Relaxed structures from a DFT study of the reaction O-H* + O-Y(MeCp)2* → (O)2Y(MeCp)* + MeCpH (later ligand exchange; following O-H* + Y(MeCp)3 → O-Y(MeCp)2* + MeCpH; the grafted Y is bonded to one O and one OH of the surface) on hydroxylated bixbyite Y2O3(111), with 3.1 bridging OH per nm²

They can include metastable forms, forms that only their symmetry keeps from distorting, and reference structures, such as a clean host or a free molecule. Many lattices were held, and may come from another functional. Learned potentials proposed many of the starting structures, and made any amorphous part.

A slab (12 C, 25 H, 78 O and 49 Y atoms), relaxed in r2SCAN+rVV10 with the first 49 atoms held:
164
Lattice="14.9658 0 0 -7.4829 12.9608 0 0 0 27.5" pbc="T T F"
H -1.825 3.313 6.002
H 5.525 9.718 6.001
H -3.696 12.884 6
H 0.259 6.599 6.153
H -1.896 9.438 6.152
H 1.63 9.884 6.155
O -1.912 3.443 6.949
O 5.454 9.578 6.948
O -3.539 12.894 6.947
O 0.044 6.606 7.089
O -1.782 9.615 7.089
O 1.737 9.692 7.09
O 3.625 6.319 7.573
O -3.821 6.657 7.573
O 0.195 12.936 7.573
O 10.947 0.073 7.771
O 9.253 3.142 7.771
O 2.074 3.438 7.77
O 5.58 3.372 7.772
O 7.615 6.438 7.772
O 9.425 9.44 7.77
Y -1.958 5.546 8.085
Y 3.656 8.487 8.086
Y -1.699 11.879 8.085
Y 3.739 2.058 8.239
Y 7.326 2.067 8.162
Y 11.31 2.204 8.24
Y 9.509 5.306 8.162
Y 5.612 5.577 8.162
Y 7.398 8.688 8.24
Y 1.765 5.472 8.426
Y -0.001 8.637 8.362
Y -3.624 8.691 8.426
Y 1.857 11.748 8.427
Y 0.221 2.395 8.503
Y -5.519 11.567 8.505
Y 5.295 11.95 8.504
O 1.839 0.818 8.775
O 13.334 1.179 8.775
O 7.274 10.954 8.776
O 5.481 0.798 9.087
O 11.531 4.343 9.086
O -0.264 4.528 9.118
O 5.435 7.81 9.087
O 3.69 10.464 9.118
O -3.429 10.92 9.118
O -1.657 7.545 9.301
O 1.773 7.75 9.302
O -0.12 10.617 9.302
O 7.566 2.312 10.314
O 5.676 5.233 10.319
O 9.163 5.385 10.306
O 11.028 1.921 10.487
O 3.636 2.456 10.497
O 7.782 8.588 10.478
O -4.049 8.607 10.629
O 0.236 2.152 10.74
O 2.052 5.162 10.659
O -5.736 11.68 10.73
O 1.989 12.138 10.652
O 5.499 12.078 10.737
Y 2.097 0.932 11.113
Y 13.098 1.339 11.132
Y 7.253 10.681 11.131
Y 5.614 1.345 11.193
Y 11.004 4.181 11.2
Y 5.863 7.433 11.174
Y 0.006 4.313 11.338
Y -3.738 10.791 11.311
Y 3.734 10.791 11.33
Y 7.477 4.315 11.364
Y 9.129 1.21 11.496
Y 3.962 4.436 11.538
Y 1.873 7.287 11.535
Y 9.341 7.288 11.478
Y -2.131 7.701 11.509
Y 0.225 10.928 11.547
O -0.229 6.518 11.878
O 1.976 9.488 11.949
O -1.748 9.909 11.895
O 4.03 0.009 11.981
O 12.956 3.466 12.017
O 5.495 9.46 12.013
O 7.18 0.056 12.194
O 11.305 6.194 12.165
O 3.964 6.731 12.174
O 5.763 3.24 12.416
O 9.269 3.389 12.394
O 7.383 6.328 12.394
O 1.646 1.059 13.342
O 13.177 0.855 13.366
O 7.601 11.016 13.369
O -4.041 10.635 13.5
O 3.763 11.145 13.527
O 9.522 0.825 13.598
O 0.319 4.192 13.571
O 9.465 7.839 13.571
O 3.401 4.37 13.706
O -1.88 7.821 13.817
O 0.194 10.628 13.858
O 1.665 7.366 13.988
Y -0.3 6.292 14.074
Y 2.187 9.679 14.191
Y 5.656 9.911 14.219
Y -1.988 10.014 14.152
Y -3.863 12.871 14.185
Y -1.717 3.126 14.271
Y 3.805 6.523 14.342
Y -0.009 0.06 14.405
Y -3.769 6.583 14.414
Y 0.078 12.898 14.433
Y 9.352 3.053 14.548
Y 7.667 6.59 14.547
Y 11.318 0.152 14.581
Y 1.923 2.975 14.577
Y 5.456 3.329 14.571
Y 9.173 9.744 14.554
O -2.108 5.202 14.776
O 7.344 2.186 14.937
O 9.391 5.264 14.926
O 5.745 5.517 14.942
O 4.04 8.623 14.881
O -1.947 12.13 14.873
O 3.854 1.926 15.027
O 11.341 2.318 15.099
O 7.282 8.685 15.088
O -5.64 11.934 15.515
O -0.094 2.058 15.581
O 5.714 11.902 15.599
O -3.899 8.733 15.678
O 2.028 11.92 15.692
H 5.782 11.719 16.541
H -5.466 12.061 16.454
H -3.768 8.737 16.631
H 1.961 11.804 16.644
O 1.766 3.964 16.655
H 12.129 3.698 16.858
H -1.018 5.663 16.946
H 2.753 0.867 17.123
H 2.568 4.127 17.16
H -7.072 12.416 17.492
Y 0.176 2.715 17.673
C -2.179 3.931 17.687
C -1.225 4.968 17.747
C 2.077 0.892 17.971
C 0.855 0.191 18.152
C 12.815 3.255 18.935
C -0.615 4.935 19.024
C 2.242 1.739 19.087
H 12.167 2.435 19.226
H 5.807 12.651 19.216
H 3.08 2.404 19.257
C 0.273 0.597 19.377
H 0.144 5.617 19.391
C -1.213 3.899 19.779
C 14.005 0.006 19.983
C 1.14 1.555 19.95
H 13.489 0.713 20.636
H 6.763 12.084 20.584
H 0.993 2.047 20.901
C -1.035 3.683 21.248
H -1.169 2.639 21.54
H -0.048 4.007 21.589
H -1.776 4.268 21.805

A slab (6 C, 17 H, 78 O and 49 Y atoms), relaxed in r2SCAN+rVV10 with the first 49 atoms held:
150
Lattice="14.9658 0 0 -7.4829 12.9608 0 0 0 27.5" pbc="T T F"
H -1.825 3.313 6.002
H 5.525 9.718 6.001
H -3.696 12.884 6
H 0.259 6.599 6.153
H -1.896 9.438 6.152
H 1.63 9.884 6.155
O -1.912 3.443 6.949
O 5.454 9.578 6.948
O -3.539 12.894 6.947
O 0.044 6.606 7.089
O -1.782 9.615 7.089
O 1.737 9.692 7.09
O 3.625 6.319 7.573
O -3.821 6.657 7.573
O 0.195 12.936 7.573
O 10.947 0.073 7.771
O 9.253 3.142 7.771
O 2.074 3.438 7.77
O 5.58 3.372 7.772
O 7.615 6.438 7.772
O 9.425 9.44 7.77
Y -1.958 5.546 8.085
Y 3.656 8.487 8.086
Y -1.699 11.879 8.085
Y 3.739 2.058 8.239
Y 7.326 2.067 8.162
Y 11.31 2.204 8.24
Y 9.509 5.306 8.162
Y 5.612 5.577 8.162
Y 7.398 8.688 8.24
Y 1.765 5.472 8.426
Y -0.001 8.637 8.362
Y -3.624 8.691 8.426
Y 1.857 11.748 8.427
Y 0.221 2.395 8.503
Y -5.519 11.567 8.505
Y 5.295 11.95 8.504
O 1.839 0.818 8.775
O 13.334 1.179 8.775
O 7.274 10.954 8.776
O 5.481 0.798 9.087
O 11.531 4.343 9.086
O -0.264 4.528 9.118
O 5.435 7.81 9.087
O 3.69 10.464 9.118
O -3.429 10.92 9.118
O -1.657 7.545 9.301
O 1.773 7.75 9.302
O -0.12 10.617 9.302
O 7.559 2.322 10.317
O 5.69 5.243 10.323
O 9.169 5.408 10.317
O 11.003 1.914 10.473
O 3.633 2.454 10.497
O 7.803 8.589 10.5
O 2.068 5.169 10.64
O 0.226 2.146 10.722
O -4.022 8.584 10.66
O -5.726 11.679 10.738
O 1.983 12.141 10.652
O 5.504 12.077 10.729
Y 2.088 0.945 11.136
Y 13.094 1.329 11.077
Y 7.264 10.688 11.144
Y 5.599 1.348 11.196
Y 10.962 4.176 11.175
Y 5.871 7.438 11.188
Y 0.005 4.345 11.282
Y -3.73 10.787 11.332
Y 3.735 10.797 11.327
Y 7.464 4.322 11.375
Y 9.109 1.204 11.498
Y 3.961 4.448 11.539
Y 1.891 7.299 11.537
Y 9.365 7.294 11.523
Y 0.218 10.921 11.55
Y -2.081 7.656 11.564
O 12.917 3.472 11.913
O -0.183 6.515 11.901
O 1.977 9.514 11.933
O -1.749 9.869 11.939
O 4.02 0.02 12.016
O 5.508 9.473 12.021
O 7.165 0.047 12.19
O 3.985 6.732 12.194
O 11.343 6.14 12.26
O 5.756 3.24 12.425
O 9.251 3.389 12.404
O 7.411 6.341 12.416
O 13.166 0.865 13.334
O 1.622 1.097 13.368
O 0.241 4.101 13.408
O 7.614 11.054 13.4
O -4.052 10.648 13.532
O 3.766 11.158 13.525
O 9.494 0.823 13.602
O 9.543 7.825 13.641
O 3.396 4.387 13.684
O 1.71 7.43 13.905
O -1.819 7.721 13.917
O 0.187 10.628 13.873
Y 13.179 3.056 14.059
Y -0.09 6.178 14.198
Y 2.189 9.676 14.176
Y 5.658 9.922 14.227
Y -1.987 9.984 14.182
Y -3.89 12.923 14.229
Y -0.016 0.122 14.431
Y 3.77 6.518 14.389
Y 0.052 12.894 14.437
Y -3.715 6.573 14.482
Y 11.289 0.146 14.584
Y 9.316 3.048 14.553
Y 1.838 3.13 14.615
Y 5.412 3.338 14.584
Y 7.683 6.582 14.57
Y 9.18 9.763 14.587
O 7.308 2.183 14.941
O 5.755 5.518 14.938
O 4.046 8.635 14.889
O -1.972 12.121 14.884
O 11.33 2.338 15.036
O 9.438 5.26 14.963
O 3.769 1.987 15.087
O 7.296 8.684 15.073
O -1.871 5.045 15.229
O -0.201 2.243 15.539
O 5.698 11.934 15.597
O -5.692 11.999 15.604
O -3.871 8.736 15.718
O 2.016 11.961 15.705
O 1.093 4.948 15.869
H 5.771 11.774 16.543
H -5.537 12.18 16.537
H -3.709 8.766 16.666
H 1.954 11.817 16.654
Y -0.581 4.086 16.807
H 10.804 3.074 17.619
H 10.678 4.828 17.584
C 10.967 3.98 18.212
C 12.392 4.075 18.661
H -2.21 6.271 18.719
H 12.969 1.945 18.944
C -1.833 5.265 18.87
C -1.725 2.993 18.991
H 10.282 3.954 19.067
C -0.539 4.921 19.336
C -0.472 3.511 19.41
H 0.251 5.611 19.602
H 0.379 2.931 19.747

A slab (6 C, 17 H, 78 O and 49 Y atoms), relaxed in r2SCAN+rVV10 with the first 49 atoms held:
150
Lattice="14.9658 0 0 -7.4829 12.9608 0 0 0 27.5" pbc="T T F"
H -1.825 3.313 6.002
H 5.525 9.718 6.001
H -3.696 12.884 6
H 0.259 6.599 6.153
H -1.896 9.438 6.152
H 1.63 9.884 6.155
O -1.912 3.443 6.949
O 5.454 9.578 6.948
O -3.539 12.894 6.947
O 0.044 6.606 7.089
O -1.782 9.615 7.089
O 1.737 9.692 7.09
O 3.625 6.319 7.573
O -3.821 6.657 7.573
O 0.195 12.936 7.573
O 10.947 0.073 7.771
O 9.253 3.142 7.771
O 2.074 3.438 7.77
O 5.58 3.372 7.772
O 7.615 6.438 7.772
O 9.425 9.44 7.77
Y -1.958 5.546 8.085
Y 3.656 8.487 8.086
Y -1.699 11.879 8.085
Y 3.739 2.058 8.239
Y 7.326 2.067 8.162
Y 11.31 2.204 8.24
Y 9.509 5.306 8.162
Y 5.612 5.577 8.162
Y 7.398 8.688 8.24
Y 1.765 5.472 8.426
Y -0.001 8.637 8.362
Y -3.624 8.691 8.426
Y 1.857 11.748 8.427
Y 0.221 2.395 8.503
Y -5.519 11.567 8.505
Y 5.295 11.95 8.504
O 1.839 0.818 8.775
O 13.334 1.179 8.775
O 7.274 10.954 8.776
O 5.481 0.798 9.087
O 11.531 4.343 9.086
O -0.264 4.528 9.118
O 5.435 7.81 9.087
O 3.69 10.464 9.118
O -3.429 10.92 9.118
O -1.657 7.545 9.301
O 1.773 7.75 9.302
O -0.12 10.617 9.302
O 7.56 2.322 10.316
O 5.692 5.244 10.322
O 9.171 5.41 10.318
O 11.004 1.914 10.473
O 3.634 2.454 10.497
O 7.804 8.589 10.501
O 2.068 5.17 10.639
O 0.226 2.146 10.722
O -4.022 8.582 10.661
O -5.725 11.679 10.738
O 1.983 12.14 10.651
O 5.504 12.078 10.73
Y 2.088 0.944 11.135
Y 13.094 1.329 11.08
Y 7.264 10.688 11.143
Y 5.6 1.349 11.196
Y 10.964 4.177 11.177
Y 5.871 7.438 11.188
Y 0.005 4.344 11.282
Y -3.729 10.786 11.331
Y 3.735 10.798 11.327
Y 7.466 4.322 11.373
Y 9.11 1.203 11.496
Y 3.963 4.449 11.536
Y 1.893 7.3 11.536
Y 9.366 7.293 11.527
Y -2.082 7.655 11.566
Y 0.218 10.92 11.55
O 12.917 3.472 11.918
O -0.183 6.515 11.9
O 1.978 9.515 11.932
O -1.75 9.867 11.94
O 4.021 0.02 12.014
O 5.507 9.474 12.02
O 7.165 0.047 12.19
O 3.985 6.731 12.194
O 11.343 6.139 12.268
O 5.76 3.241 12.422
O 9.252 3.388 12.399
O 7.412 6.341 12.418
O 13.167 0.867 13.339
O 1.623 1.094 13.366
O 0.245 4.098 13.405
O 7.614 11.054 13.399
O -4.054 10.649 13.528
O 3.767 11.16 13.525
O 9.496 0.822 13.601
O 9.546 7.822 13.649
O 3.402 4.384 13.678
O 1.711 7.433 13.9
O -1.82 7.719 13.919
O 0.187 10.627 13.874
Y 13.182 3.058 14.067
Y -0.086 6.179 14.193
Y 2.19 9.677 14.176
Y 5.658 9.921 14.226
Y -1.99 9.983 14.184
Y -3.889 12.921 14.227
Y -0.015 0.121 14.432
Y 3.765 6.515 14.391
Y 0.052 12.892 14.436
Y 9.315 3.044 14.547
Y -3.715 6.576 14.494
Y 11.29 0.148 14.586
Y 1.846 3.126 14.605
Y 5.414 3.338 14.582
Y 7.682 6.58 14.572
Y 9.18 9.765 14.586
O 7.307 2.18 14.938
O 5.753 5.518 14.94
O 4.046 8.634 14.889
O -1.972 12.119 14.884
O 11.328 2.344 15.04
O 9.435 5.253 14.959
O 3.774 1.985 15.082
O 7.296 8.684 15.073
O -1.849 5.042 15.235
O -0.19 2.245 15.545
O 5.699 11.932 15.597
O -5.691 11.998 15.604
O -3.86 8.76 15.712
O 2.018 11.961 15.705
O 1.123 4.954 15.855
H 5.772 11.764 16.542
H -5.533 12.18 16.536
H -3.706 8.793 16.662
H 1.957 11.817 16.655
Y -0.545 4.097 16.806
H 10.888 5.045 17.252
H -3.382 6.612 17.705
C 11.348 5.606 18.073
C -2.386 4.936 18.596
H 11.991 2.791 18.663
C 12.741 3.552 18.843
H 10.586 5.723 18.852
H -0.978 6.637 18.893
C -1.17 5.571 18.95
C -0.918 3.335 19.348
C -0.263 4.587 19.415
H -0.504 2.383 19.659
H 0.74 4.766 19.781

A slab (6 C, 17 H, 78 O and 49 Y atoms), relaxed in r2SCAN+rVV10 with the first 49 atoms held:
150
Lattice="14.9658 0 0 -7.4829 12.9608 0 0 0 27.5" pbc="T T F"
H -1.825 3.313 6.002
H 5.525 9.718 6.001
H -3.696 12.884 6
H 0.259 6.599 6.153
H -1.896 9.438 6.152
H 1.63 9.884 6.155
O -1.912 3.443 6.949
O 5.454 9.578 6.948
O -3.539 12.894 6.947
O 0.044 6.606 7.089
O -1.782 9.615 7.089
O 1.737 9.692 7.09
O 3.625 6.319 7.573
O -3.821 6.657 7.573
O 0.195 12.936 7.573
O 10.947 0.073 7.771
O 9.253 3.142 7.771
O 2.074 3.438 7.77
O 5.58 3.372 7.772
O 7.615 6.438 7.772
O 9.425 9.44 7.77
Y -1.958 5.546 8.085
Y 3.656 8.487 8.086
Y -1.699 11.879 8.085
Y 3.739 2.058 8.239
Y 7.326 2.067 8.162
Y 11.31 2.204 8.24
Y 9.509 5.306 8.162
Y 5.612 5.577 8.162
Y 7.398 8.688 8.24
Y 1.765 5.472 8.426
Y -0.001 8.637 8.362
Y -3.624 8.691 8.426
Y 1.857 11.748 8.427
Y 0.221 2.395 8.503
Y -5.519 11.567 8.505
Y 5.295 11.95 8.504
O 1.839 0.818 8.775
O 13.334 1.179 8.775
O 7.274 10.954 8.776
O 5.481 0.798 9.087
O 11.531 4.343 9.086
O -0.264 4.528 9.118
O 5.435 7.81 9.087
O 3.69 10.464 9.118
O -3.429 10.92 9.118
O -1.657 7.545 9.301
O 1.773 7.75 9.302
O -0.12 10.617 9.302
O 7.559 2.322 10.317
O 5.69 5.244 10.323
O 9.169 5.409 10.318
O 11.003 1.914 10.473
O 3.634 2.454 10.497
O 7.803 8.589 10.5
O 2.067 5.17 10.64
O 0.226 2.146 10.722
O -4.022 8.583 10.66
O -5.725 11.679 10.738
O 1.983 12.14 10.652
O 5.504 12.077 10.729
Y 2.088 0.944 11.135
Y 13.093 1.329 11.078
Y 7.264 10.688 11.143
Y 5.6 1.348 11.196
Y 10.961 4.176 11.175
Y 5.871 7.438 11.188
Y 0.005 4.345 11.282
Y -3.73 10.786 11.331
Y 3.735 10.797 11.327
Y 7.464 4.322 11.375
Y 9.109 1.203 11.498
Y 3.962 4.448 11.538
Y 1.891 7.299 11.538
Y 9.365 7.293 11.524
Y 0.218 10.92 11.55
Y -2.082 7.655 11.566
O 12.916 3.472 11.913
O -0.184 6.515 11.902
O 1.978 9.514 11.934
O -1.75 9.868 11.94
O 4.021 0.02 12.015
O 5.507 9.474 12.021
O 7.165 0.047 12.19
O 3.984 6.732 12.194
O 11.342 6.139 12.263
O 5.757 3.241 12.424
O 9.25 3.389 12.402
O 7.411 6.341 12.417
O 13.165 0.867 13.335
O 1.624 1.095 13.366
O 0.238 4.101 13.408
O 7.614 11.053 13.399
O -4.052 10.649 13.531
O 3.767 11.16 13.525
O 9.494 0.822 13.603
O 9.543 7.824 13.643
O 3.397 4.386 13.682
O 1.709 7.43 13.907
O -1.82 7.72 13.918
O 0.186 10.628 13.873
Y 13.177 3.058 14.059
Y -0.09 6.176 14.201
Y 2.19 9.678 14.177
Y 5.658 9.923 14.227
Y -1.988 9.983 14.182
Y -3.89 12.922 14.228
Y -0.016 0.122 14.429
Y 3.769 6.518 14.389
Y 0.051 12.893 14.436
Y -3.717 6.573 14.486
Y 11.289 0.148 14.586
Y 9.315 3.047 14.551
Y 1.84 3.127 14.611
Y 5.412 3.337 14.584
Y 7.682 6.581 14.571
Y 9.179 9.764 14.586
O 7.307 2.182 14.94
O 5.754 5.517 14.94
O 4.046 8.635 14.889
O -1.973 12.12 14.884
O 11.329 2.342 15.035
O 9.436 5.258 14.962
O 3.77 1.986 15.087
O 7.296 8.684 15.074
O -1.869 5.047 15.242
O -0.197 2.238 15.531
O 5.699 11.935 15.597
O -5.693 11.999 15.604
O -3.869 8.741 15.716
O 2.017 11.956 15.703
O 1.099 4.941 15.865
H 5.775 11.774 16.543
H -5.534 12.18 16.536
H -3.707 8.771 16.664
H 1.956 11.813 16.652
Y -0.567 4.068 16.807
H 11.71 3.997 18.777
H 13.221 1.774 18.918
H 0.945 1.292 18.97
H 2.039 2.68 19.046
C -1.393 2.793 19.032
C -2.189 3.961 18.963
C -1.342 5.074 19.163
H -1.648 6.113 19.186
C -0.05 3.175 19.28
C -0.023 4.589 19.36
C 1.118 2.255 19.459
H 0.857 5.191 19.549
H 1.308 2.051 20.519

A slab (6 C, 17 H, 78 O and 49 Y atoms), relaxed in r2SCAN+rVV10 with the first 49 atoms held:
150
Lattice="14.9658 0 0 -7.4829 12.9608 0 0 0 27.5" pbc="T T F"
H -1.825 3.313 6.002
H 5.525 9.718 6.001
H -3.696 12.884 6
H 0.259 6.599 6.153
H -1.896 9.438 6.152
H 1.63 9.884 6.155
O -1.912 3.443 6.949
O 5.454 9.578 6.948
O -3.539 12.894 6.947
O 0.044 6.606 7.089
O -1.782 9.615 7.089
O 1.737 9.692 7.09
O 3.625 6.319 7.573
O -3.821 6.657 7.573
O 0.195 12.936 7.573
O 10.947 0.073 7.771
O 9.253 3.142 7.771
O 2.074 3.438 7.77
O 5.58 3.372 7.772
O 7.615 6.438 7.772
O 9.425 9.44 7.77
Y -1.958 5.546 8.085
Y 3.656 8.487 8.086
Y -1.699 11.879 8.085
Y 3.739 2.058 8.239
Y 7.326 2.067 8.162
Y 11.31 2.204 8.24
Y 9.509 5.306 8.162
Y 5.612 5.577 8.162
Y 7.398 8.688 8.24
Y 1.765 5.472 8.426
Y -0.001 8.637 8.362
Y -3.624 8.691 8.426
Y 1.857 11.748 8.427
Y 0.221 2.395 8.503
Y -5.519 11.567 8.505
Y 5.295 11.95 8.504
O 1.839 0.818 8.775
O 13.334 1.179 8.775
O 7.274 10.954 8.776
O 5.481 0.798 9.087
O 11.531 4.343 9.086
O -0.264 4.528 9.118
O 5.435 7.81 9.087
O 3.69 10.464 9.118
O -3.429 10.92 9.118
O -1.657 7.545 9.301
O 1.773 7.75 9.302
O -0.12 10.617 9.302
O 7.559 2.322 10.316
O 5.691 5.244 10.323
O 9.171 5.41 10.318
O 11.004 1.914 10.473
O 3.634 2.454 10.497
O 7.804 8.589 10.501
O 2.068 5.17 10.639
O 0.225 2.146 10.722
O -4.022 8.583 10.66
O -5.725 11.679 10.738
O 1.983 12.14 10.652
O 5.504 12.078 10.73
Y 2.088 0.944 11.135
Y 13.094 1.329 11.08
Y 7.264 10.688 11.143
Y 5.6 1.348 11.196
Y 10.963 4.177 11.176
Y 5.871 7.438 11.188
Y 0.004 4.344 11.283
Y -3.73 10.786 11.331
Y 3.735 10.797 11.327
Y 7.465 4.322 11.374
Y 9.11 1.203 11.496
Y 3.963 4.448 11.537
Y 1.892 7.299 11.537
Y 9.366 7.293 11.526
Y 0.218 10.92 11.55
Y -2.082 7.654 11.566
O 12.916 3.472 11.919
O -0.184 6.514 11.901
O 1.978 9.515 11.933
O -1.75 9.867 11.94
O 4.021 0.02 12.015
O 5.508 9.474 12.02
O 7.165 0.046 12.19
O 3.985 6.731 12.194
O 11.342 6.139 12.266
O 5.759 3.241 12.422
O 9.251 3.388 12.4
O 7.412 6.341 12.417
O 13.166 0.867 13.34
O 1.622 1.094 13.367
O 0.243 4.099 13.407
O 7.614 11.054 13.399
O -4.053 10.648 13.529
O 3.766 11.159 13.525
O 9.496 0.822 13.601
O 9.545 7.822 13.648
O 3.401 4.384 13.679
O 1.71 7.432 13.902
O -1.82 7.719 13.919
O 0.186 10.627 13.873
Y 13.18 3.058 14.068
Y -0.087 6.177 14.196
Y 2.19 9.677 14.176
Y 5.658 9.921 14.226
Y -1.989 9.982 14.183
Y -3.889 12.921 14.227
Y -0.015 0.12 14.432
Y 3.766 6.515 14.391
Y 0.051 12.891 14.436
Y 9.314 3.044 14.547
Y -3.716 6.575 14.492
Y 11.289 0.147 14.585
Y 1.844 3.127 14.607
Y 5.414 3.338 14.582
Y 7.682 6.58 14.572
Y 9.18 9.764 14.587
O 7.307 2.18 14.938
O 5.754 5.517 14.94
O 4.046 8.634 14.889
O -1.972 12.119 14.884
O 11.327 2.343 15.041
O 9.436 5.254 14.96
O 3.773 1.985 15.083
O 7.296 8.683 15.073
O -1.854 5.043 15.239
O -0.192 2.243 15.544
O 5.699 11.93 15.596
O -5.692 11.998 15.604
O -3.865 8.751 15.716
O 2.018 11.957 15.704
O 1.117 4.95 15.859
H 5.771 11.761 16.541
H -5.534 12.18 16.536
H -3.705 8.785 16.664
H 1.958 11.815 16.653
Y -0.55 4.09 16.809
H 10.886 4.934 17.286
H -3.497 6.496 17.884
C 11.298 5.449 18.161
C -2.4 4.817 18.646
H 12.06 2.65 18.675
C 12.785 3.435 18.858
H 10.522 5.445 18.934
C -1.204 5.49 18.996
H -1.054 6.564 18.962
C -0.859 3.257 19.337
C -0.251 4.531 19.422
H -0.402 2.314 19.614
H 0.751 4.74 19.773

A slab (6 C, 17 H, 78 O and 49 Y atoms), relaxed in r2SCAN+rVV10 with the first 49 atoms held:
150
Lattice="14.9658 0 0 -7.4829 12.9608 0 0 0 27.5" pbc="T T F"
H -1.825 3.313 6.002
H 5.525 9.718 6.001
H -3.696 12.884 6
H 0.259 6.599 6.153
H -1.896 9.438 6.152
H 1.63 9.884 6.155
O -1.912 3.443 6.949
O 5.454 9.578 6.948
O -3.539 12.894 6.947
O 0.044 6.606 7.089
O -1.782 9.615 7.089
O 1.737 9.692 7.09
O 3.625 6.319 7.573
O -3.821 6.657 7.573
O 0.195 12.936 7.573
O 10.947 0.073 7.771
O 9.253 3.142 7.771
O 2.074 3.438 7.77
O 5.58 3.372 7.772
O 7.615 6.438 7.772
O 9.425 9.44 7.77
Y -1.958 5.546 8.085
Y 3.656 8.487 8.086
Y -1.699 11.879 8.085
Y 3.739 2.058 8.239
Y 7.326 2.067 8.162
Y 11.31 2.204 8.24
Y 9.509 5.306 8.162
Y 5.612 5.577 8.162
Y 7.398 8.688 8.24
Y 1.765 5.472 8.426
Y -0.001 8.637 8.362
Y -3.624 8.691 8.426
Y 1.857 11.748 8.427
Y 0.221 2.395 8.503
Y -5.519 11.567 8.505
Y 5.295 11.95 8.504
O 1.839 0.818 8.775
O 13.334 1.179 8.775
O 7.274 10.954 8.776
O 5.481 0.798 9.087
O 11.531 4.343 9.086
O -0.264 4.528 9.118
O 5.435 7.81 9.087
O 3.69 10.464 9.118
O -3.429 10.92 9.118
O -1.657 7.545 9.301
O 1.773 7.75 9.302
O -0.12 10.617 9.302
O 7.56 2.321 10.318
O 5.691 5.244 10.323
O 9.169 5.408 10.318
O 11.003 1.913 10.474
O 3.634 2.454 10.498
O 7.803 8.59 10.5
O 2.068 5.17 10.639
O 0.225 2.146 10.722
O -4.023 8.585 10.66
O -5.726 11.68 10.74
O 1.983 12.141 10.654
O 5.504 12.077 10.73
Y 2.087 0.945 11.136
Y 13.094 1.329 11.08
Y 7.265 10.688 11.145
Y 5.599 1.348 11.196
Y 10.963 4.175 11.176
Y 5.871 7.438 11.188
Y 0.003 4.345 11.282
Y -3.73 10.787 11.333
Y 3.735 10.797 11.328
Y 7.465 4.321 11.375
Y 9.11 1.204 11.498
Y 3.962 4.448 11.538
Y 1.893 7.3 11.536
Y 9.365 7.293 11.523
Y -2.083 7.658 11.564
Y 0.218 10.92 11.55
O 12.915 3.47 11.917
O -0.183 6.516 11.898
O 1.978 9.516 11.934
O -1.75 9.87 11.941
O 4.02 0.021 12.017
O 5.509 9.473 12.023
O 7.165 0.047 12.192
O 3.986 6.732 12.194
O 11.341 6.14 12.258
O 5.758 3.24 12.425
O 9.252 3.389 12.404
O 7.412 6.341 12.417
O 13.168 0.863 13.341
O 1.619 1.094 13.37
O 0.242 4.096 13.403
O 7.614 11.054 13.404
O -4.052 10.649 13.534
O 3.767 11.158 13.527
O 9.496 0.823 13.605
O 9.544 7.824 13.643
O 3.4 4.385 13.682
O 1.713 7.433 13.9
O -1.822 7.722 13.911
O 0.186 10.628 13.875
Y 13.185 3.056 14.068
Y -0.089 6.185 14.191
Y 2.189 9.678 14.179
Y 5.658 9.92 14.228
Y -1.987 9.983 14.187
Y -3.889 12.923 14.23
Y -0.016 0.119 14.436
Y 3.768 6.516 14.389
Y 0.051 12.893 14.437
Y -3.715 6.571 14.48
Y 11.289 0.146 14.587
Y 9.318 3.045 14.553
Y 1.838 3.129 14.61
Y 5.413 3.337 14.584
Y 7.684 6.581 14.571
Y 9.182 9.762 14.589
O 7.309 2.183 14.944
O 5.755 5.518 14.939
O 4.045 8.635 14.895
O -1.972 12.121 14.888
O 11.332 2.339 15.045
O 9.44 5.258 14.965
O 3.769 1.986 15.089
O 7.298 8.683 15.077
O -1.86 5.047 15.215
O -0.199 2.254 15.562
O 5.699 11.932 15.602
O -5.691 12 15.609
O -3.866 8.736 15.718
O 2.019 11.953 15.705
O 1.106 4.953 15.842
H 5.768 11.758 16.546
H -5.529 12.185 16.54
H -3.695 8.767 16.665
H 1.949 11.804 16.653
Y -0.56 4.137 16.81
H -1.379 7.687 16.921
H 0.311 7.714 17.465
C -0.724 7.573 17.796
H -3.074 5.814 18.168
C -0.899 6.231 18.438
C -2.107 5.496 18.54
H -0.96 8.395 18.483
C 0.12 5.448 19.03
H 1.165 5.726 19.093
C -1.835 4.267 19.183
H 12.406 3.497 19.418
C -0.451 4.234 19.484
H 0.069 3.442 20.009
